Calculations on a surface Si atom (bonded to O and 3 C; 1.4 Å below the surface's top heavy atom; one of 4 alike) of α-cristobalite SiO2(101) slab terminated by 2.4 Me3SiO and 2.4 OH groups per nm² of surface with r2SCAN+rVV10 (remark: one of several forms of this termination) yield a bond length Si-O of 1.67 Å and a bond length Si-C of 1.86 Å. With LDA on r2SCAN+rVV10 geometries, we obtain for a tetragonal PbTiO3(001) thin film (space group P4mm) with platinum (001) top and bottom electrodes shorted together (17 cation planes thick, ending in PbO, fcc Pt strained to fit the film, abrupt single-domain model, with Sr in place of all the outermost cations at its top interface, polarized away from the top interface) (remark: the same calculation in HSE06 missed its lab check) an electron barrier (interface that the polarization points away from) of 1.27 eV, an electron barrier (interface that the polarization points toward) of 0.65 eV, a hole barrier (interface that the polarization points away from) of 0.35 eV and a hole barrier (interface that the polarization points toward) of 0.97 eV. With transition-state theory on r2SCAN+rVV10, we obtain for the reaction Cl* + SiH3Cl → H* + SiH2Cl2 on Si(100)-(2×1), with one Cl on each dimer atom (1.18 nm² cell, gas at 10 Pa) (remark: this method missed its lab check on sticking probabilities) a log10 of the net rate per site in s⁻¹, ignoring competing reactions (150 °C) of -15.9, a log10 of the net rate per site in s⁻¹, ignoring competing reactions (250 °C) of -12.7, a log10 of the net rate per site in s⁻¹, ignoring competing reactions (350 °C) of -10.6 and a log10 of the net rate per site in s⁻¹, ignoring competing reactions (450 °C) of -9.0. Calculations on the undissociated screw dislocation in GaSb in F-43m, cubic (slip vector 1/2⟨110⟩, dislocation line ∥ ⟨110⟩, minimum-energy core of those found, 21 Å between the two cores of the dipole) with dielectric-dependent r2SCAN hybrid on r2SCAN geometries (remark: the same calculation in HSE06 missed its lab check) yield a highest filled level above the bulk valence band (with a bulk gap of 0.7 eV) of 0.10 eV and a lowest empty level above the bulk valence band (with a bulk gap of 0.7 eV) of 0.57 eV. With r2SCAN with HSE06 band edges, we obtain for a Na_{i} center in Si2CN4 in Aea2, orthorhombic (remark: a lower state may be missing; the carriers may be the host's own; a further charge may be stable) an only stable charge of 1 e. With ωB97X-D3(BJ), we obtain for the gas-phase ligand exchange IrF6 + TiCl4 → IrClF5 + TiCl3F a Ir-F distance (reacting bond in the first reactant) of 1.83 Å, a Ir-F Mayer bond order (reacting bond in the first reactant) of 0.96, a Hirshfeld charge on the Ir in the first reactant of 0.87 e, a Ti-Cl distance (reacting bond in the second reactant) of 2.16 Å, a Ti-Cl Mayer bond order (reacting bond in the second reactant) of 1.20 and a Hirshfeld charge on the Ti in the second reactant of 0.42 e. Calculations on a free-standing 0.61 nm thick (110) film of NiAl in Pm-3m (3 atomic layers, with 8.6 Cl atoms/nm² adsorbed in an ordered layer on the top face, 300 K, current along [1-10]) with r²SCAN (remark: not checked against measurements; the adsorbed atoms are so close that they probably repel and overlap) yield a ballistic conductance per width (Fermi level shifted by -0.2 eV) of 3.85 G₀/nm, a ballistic conductance per width (Fermi level shifted by -0.1 eV) of 3.92 G₀/nm, a ballistic conductance per width (Fermi level shifted by +0.1 eV) of 5.39 G₀/nm and a ballistic conductance per width (Fermi level shifted by +0.2 eV) of 5.87 G₀/nm. Calculations on the gas-phase ion-pair formation e⁻ + SiCl(NMe2)2 → Si(NMe2)2⁺ + Cl⁻ + e⁻ with B2GP-PLYP-D3(BJ)//ωB97X-D3(BJ) (remark: not checked against measurements) yield a thermochemical threshold energy at 0 K of 6.76 eV. Calculations on the gas-phase dissociation RhMeF2 → RhF2 + CH3 with PBE0-D3(BJ)//ωB97X-D3(BJ) (remark: not checked against measurements) yield a bond dissociation energy at 0 K of 1.83 eV. With r2SCAN+rVV10, we obtain for a 2-atom Nb cluster on Cu(111) (lowest form found, unreacted with the surface) (remark: this method missed its lab check) a binding energy per atom against isolated adatoms (positive if bound) of 1.17 eV, an energy to detach one atom as an isolated adatom of 2.35 eV, an energy per atom relative to the bulk metal of 2.16 eV and a binding energy per atom against free atoms (positive if bound) of 4.60 eV. Calculations on the reaction Si(nPr)Cl3 → SiC3H7* + Cl* + Cl* + Cl* (in which further bonds part too; Si(nPr)Cl3 = trichloro(propyl)silane) on bare Mo(110) (1.12 nm² cell) with rev-vdW-DF2//r2SCAN+rVV10 (remark: not checked against measurements; other bonds change too) yield a reaction energy (from the separated reactants to the adsorbed products, with the surface annealed) of -5.42 eV. Calculations on Si-doped polar orthorhombic HfO2 (Pca2₁) with Si on 6.25% of cation sites ((111) film, biaxial strain ε = -2%, one quasi-random cation arrangement in a Hf30Si2O64 cell) with GGA-PBEsol (remark: not checked against measurements) yield a lattice constant a of 5.237 Å, a lattice constant b of 4.947 Å and a lattice constant c of 4.985 Å. Calculations on an orthorhombic (Pca2_1) Hf0.5Zr0.5O2(001) ferroelectric capacitor with O-terminated IrO2(100) electrodes at zero bias (8 cation planes thick, ordered alloy, rutile IrO2 strained to fit the film, abrupt single-domain model, polarization counted from cubic fluorite, polarized from bottom to top, with one O vacancy in the outermost layer at the bottom interface, one per 79 Å², neutral cell, planes counted from the interface that the polarization points away from) with r2SCAN+rVV10 (remark: not checked against measurements; the film became distorted at an interface) yield a mean cation Bader charge in cation plane 7 of 2.66 e and a mean cation Bader charge in cation plane 8 of 2.62 e. With rev-vdW-DF2, we obtain for Cu(CH3NC(CH3)NCH2) adsorbed on Al-terminated θ-CuAl2(001) (remark: some starts fell apart, so it may be short-lived) a Cu-N bond length within the adsorbate of 1.91 Å. Calculations on a free-standing (010) film of 6 cation layers cut from monoclinic (P21/c) Hf0.5Zr0.5O2 (Hf and Zr in alternate planes, with 2 × (O added as a peroxide) on each face per 27 Å² cell) with HSE06 on r2SCAN+rVV10 geometries (remark: not checked against measurements) yield a surface energy (mean of both faces, relative to the crystal and free O2 at 0 K) of 1.63 J/m2, an energy relative to the bulk monoclinic (P21/c) phase and free O2 at 0 K of 451.1 meV per cation, an energy change from the bare film (per O added as a peroxide, taking up O2, negative if favorable) of 0.230 eV, a magnitude of the difference between its faces' vacuum levels of 0.02 eV and a change in ionisation energy from the bare film (from the bulk band edge, mean of both faces) of 0.06 eV. Calculations on the reaction RuCp2 → C10H9Ru* + H* (by C-H scission, with the H going to the surface's N; RuCp2 = bis(cyclopentadienyl)ruthenium) at a full inhibitor layer of butylphosphonic acid (bound by BuPO3H2 → PC4H10O3* + ½ H2; 5.6 per nm²), less one molecule per cell, on bare TiN(100) (1.78 nm² cell) with rev-vdW-DF2//r2SCAN+rVV10 (remark: not checked against measurements; a structure isn't fully relaxed; from a constrained structure, not a true saddle) yield a transition-state energy (relative to the separated reactants) of 4.72 eV, an activation barrier (from the adsorbed state) of 5.26 eV and a shift of the transition-state energy by the inhibitor (inhibited less uninhibited surface, each at its best site) of 4.30 eV. With GGA-PBEsol, we obtain for Ti2AlC MAX phase in P6_3/mmc, hexagonal (DFT-r2SCAN optimised crystal structure) a mean Fermi velocity of 4.91 ×10⁵ m/s. With r²SCAN, we obtain for an O atom (bonded to 1 In and 2 Ga; 3.94 Å from the defect) at an O vacancy (charge 0; the missing O was bonded to 2 In and 2 Ga; nearest metals In at 2.1 Å, In at 2.1 Å, Ga at 2.1 Å, Ga at 2.4 Å and In at 3.5 Å) in amorphous In-Ga-Zn oxide (In:Ga:Zn = 3:2:1) (remark: such values missed their lab check; a learned potential made the glass) a quadrupole coupling C_Q of ¹⁷O of 2.92 MHz and a field-gradient asymmetry η of 0.43. With r2SCAN+rVV10, we obtain for a slab model of the monoclinic HfO2 (001) surface (P21/c, free-standing, 8 cation layers) (before adsorption) (remark: not checked against measurements) a surface stress along the cell's 5.09 Å edge (positive if tensile) of 3.08 N/m, a surface stress perpendicular to the cell's 5.09 Å edge (positive if tensile) of 4.13 N/m and a magnitude of the shear surface stress along the cell's 5.09 Å edge of 5.70 N/m. Calculations on Li on Zn's site next to interstitial H in wurtzite ZnO in P63mc (charge 0, atom: O with 1 H at 0.97 Å and 3 Zn at 2.04 Å, 1.0 Å from the defect) with r2SCAN ΔSCF (remark: such values missed their lab check) yield a core-level O 1s binding-energy shift (relative to the perfect crystal) of 2.04 eV, an initial-state part of the O 1s shift (relative to the perfect crystal) of 1.27 eV and a final-state (screening) part of the O 1s shift (relative to the perfect crystal) of 0.77 eV. With r2SCAN+rVV10, we obtain for lanthanum-doped wurtzite GaN (8.33% of cation sites) ((0001) film, biaxial strain ε = +1%, one quasi-random cation arrangement in a Ga44La4N48 cell) a density of 6.112 g/cm³, an effective polar phonon frequency (perpendicular to c) of 490 cm-1 and an effective polar phonon frequency (along c) of 467 cm-1. Calculations on [Ru(H2O)6]³⁺(aq) + C3H6NO2⁻(aq) ⇌ [Ru(C3H6NO2)(H2O)4]²⁺(aq) + 2 H2O (ligand, in any protonation state: L-alaninate) with PBE0-D3(BJ)/SMD//B3LYP-D4 with no outer waters (remark: the same calculation in ωB97M-V/SMD missed its lab check; the method's mean absolute error on like measurements is 8.8 log units) yield a log10 of the binding constant at 25 °C of 31.1. With LAK, we obtain for NbReSi in Ima2, orthorhombic (at the r2SCAN equilibrium geometry, lattice constants ordered c < a < b) a ballistic conductance per area (across the (111) plane) of 0.187 ×10¹⁵ S/m². With transition-state theory on optB88-vdW//r2SCAN+rVV10, we obtain for dichlorobis(cyclopentadienyl)hafnium adsorbed on a full inhibitor layer of butanethiol (bound by BuSH → C4H9S* + ½ H2; 5.7 per nm²) on bare Ru(0001) (1.57 nm² cell) (remark: not checked against measurements; with estimated vibrations) a log10 of the rate constant of molecular desorption in s⁻¹ (150 °C) of 10.5, a log10 of the rate constant of molecular desorption in s⁻¹ (250 °C) of 11.9 and a log10 of the rate constant of molecular desorption in s⁻¹ (350 °C) of 12.8. With HSE06 on r2SCAN geometries, we obtain for an O atom (bonded to 1 In, 1 Ga and 1 Zn; 3.85 Å from the defect) at an O vacancy holding two H (charge +2; as one H on metal and a hydroxyl; the missing O was bonded to 1 In and 2 Ga; nearest metals Ga at 1.7 Å, In at 2.2 Å, Ga at 2.5 Å, Zn at 3.0 Å and Ga at 3.5 Å) in amorphous InGaZnO4 of low density (5.53 g/cm³) (remark: such values missed their lab check; a learned potential made the glass) a quadrupole coupling C_Q of ¹⁷O of 5.86 MHz. With LAK + Boltzmann transport, we obtain for IrAl(110) (CsCl structure type) with a single H atom adsorbed per surface supercell (A = 101 Å² per surface cell) (remark: the same calculation in r2SCAN missed its lab check on pure metals; a wider cell would probably scatter more) a diffuseness 1 - p of electron scattering (share of drift momentum lost, 0 if specular) of 0.343, an added resistivity times thickness per surface of a thick film (averaged over current directions) of 16.76 μΩ cm nm, an added resistivity times thickness per surface of a thick film (current along [001]) of 6.70 μΩ cm nm, an added resistivity times thickness per surface of a thick film (current along [1-10]) of 27.12 μΩ cm nm, a diffuse-scattering cross-section per defect of 5.9 Å² and a rise in resistivity times thickness over the clean surface's, scaled to one defect per nm² of 2.87 μΩ cm nm. Calculations on LaPd2Al2 in P4/nmm, tetragonal (DFT-r2SCAN optimised crystal structure) with PBEsol + Boltzmann transport with a constant mean free path (remark: not checked against measurements) yield a transverse orbital magnetoresistance Δρ/ρ (averaged over three axes, with field times mean free path at 100 T nm) of 3.1 %, a transverse orbital magnetoresistance Δρ/ρ (averaged over three axes, with field times mean free path at 1000 T nm) of 72 %, a longitudinal orbital magnetoresistance Δρ/ρ (averaged over three axes, with field times mean free path at 100 T nm) of 1.6 % and a longitudinal orbital magnetoresistance Δρ/ρ (averaged over three axes, with field times mean free path at 1000 T nm) of 26 %. With r2SCAN-D4//ωB97X-D3(BJ), we obtain for the gas-phase dissociative ionization e⁻ + MoCl3(NEt2) → MoCl3⁺ + NEt2 + 2 e⁻ (remark: not checked against measurements) a thermochemical threshold energy at 0 K of 11.66 eV. Calculations on In single atom on pristine 1H-phase TaS2 monolayer, free-standing with r2SCAN+rVV10 on rev-vdW-DF2 geometries (remark: this method missed its lab check; noisy, as this method makes the sheet falsely magnetic) yield a binding energy (at its deepest site, against the free atom, positive if bound) of 3.04 eV and an energy relative to the free atom (at the transition state for passing through) of 2.68 eV. With LC-ωPBE-D3(BJ)/SMD//B3LYP-D4, we obtain for Si-Ge bond breaking by acid hydrolysis (H3O⁺, aqueous) in the SiH2(GeH3)-GeH3 cluster model of SiGe (microsolvated by 3 additional H2O, c(etchant) = 1 mol/L, direct path without an adduct) (remark: this method missed its lab check; probably too high, as the hydronium must stay beside the bond) a Gibbs energy of the reactant complex relative to the separated reactants (25 °C) of 34.0 kJ/mol, a Gibbs energy of the transition state relative to the separated reactants (Si-O forms, Si-Ge breaks and 2 H transfers, 25 °C) of 177.4 kJ/mol and a Gibbs energy of the product complex relative to the separated reactants (25 °C) of 0.3 kJ/mol. With HSE06 on r2SCAN geometries, we obtain for an O atom (bonded to 2 In and 1 Zn; 3.58 Å from the defect) at an O vacancy holding one H (charge +1; as H on metal; the missing O was bonded to 3 In; nearest metals In at 1.8 Å, In at 2.1 Å, In at 3.5 Å, In at 3.6 Å and In at 3.6 Å) in amorphous In-Zn-O with In:Zn = 2:1 (remark: such values missed their lab check; a learned potential made the glass; includes a lasting rearrangement of the glass) a quadrupole coupling C_Q of ¹⁷O of 5.51 MHz. Calculations on C54-TiSi2 (r2SCAN-optimized geometry with lattice parameters a < b < c) with LAK + Boltzmann transport with a constant relaxation time (remark: the same calculation in r2SCAN missed its lab check on Hall coefficients for a constant mean free path; the mean Hall coefficient's sign depends on the scattering that is assumed) yield an ordinary weak-field Hall coefficient at 295 K (negative if electron-like) (field along a) of 0.000 ×10⁻¹⁰ m³/C, an ordinary weak-field Hall coefficient at 295 K (negative if electron-like) (field along b) of -1.22 ×10⁻¹⁰ m³/C, an ordinary weak-field Hall coefficient at 295 K (negative if electron-like) (field along c) of -0.586 ×10⁻¹⁰ m³/C and an ordinary weak-field Hall coefficient at 295 K (negative if electron-like) (averaged over directions) of -0.603 ×10⁻¹⁰ m³/C.